DFT results

(10-10)-oriented ruthenium with 17.4 × 10¹⁴ oxygen atoms/cm² added to its bare surface, recoil ejection of O from the surface, kick along the outward normal to the O atom, which has 2 O-Ru bonds to the surface and is outermost, 0.92 nm² cell at 0 K, one trajectory after a recoil of 6.749 eV by r2SCAN molecular dynamics → greatest force pulling the O back 4.48 eV/Å, rise of the O at the greatest force 0.80 Å, angle of its flight from the normal (as the O comes clear) 53 degrees, kinetic energy of its lateral motion (as the O comes clear) 0.36 eV, kinetic energy of the slab (as the O comes clear) 0.44 eV, largest displacement in the slab (as the O comes clear) 0.39 Å